{"formula": "baddeleyite (ZrO2)", "case": "Mn substitutional on Zr, charge -1, spin 2, about C1 symmetry, nucleus: Zr with 7 O at 2.06 to 2.31 Å, 3.3 Å from the atom with the most spin", "xc": "DD-PBE0 on HSE06 geometries", "remark": "hardly checked against measurements for such a metal; the isotropic part lacks core polarization", "axial ⁹¹Zr hyperfine coupling b (A∥ = a + 2b) [MHz]": -0.33}
{"formula": "ZrHfO4", "sg": "Pc, monoclinic", "case": "defect pair of a W substitutional on Hf and a H interstitial defect, polar orthorhombic phase, Hf and Zr in alternate (001) planes, charge -1, spin 1, about C1 symmetry, nucleus: Zr with 7 O at 2.04 to 2.26 Å, 3.41 Å from the atom with the most spin", "xc": "PBEsol on HSE06 geometries", "remark": "hardly checked against measurements for such a metal; the isotropic part lacks core polarization", "axial ⁹¹Zr hyperfine coupling b (A∥ = a + 2b) [MHz]": -0.43}
{"formula": "ZrSiO4", "sg": "I41/amd", "case": "Al on Si's site, charge +1, spin 1, about C2 symmetry, nucleus: Zr with 8 O at 2.06 to 2.30 Å, 2.22 Å from the atom with the most spin, mean of 2 alike", "xc": "HSE06", "remark": "a lower, rearranged state exists; the isotropic part lacks core polarization", "axial ⁹¹Zr hyperfine coupling b (A∥ = a + 2b) [MHz]": 0.24}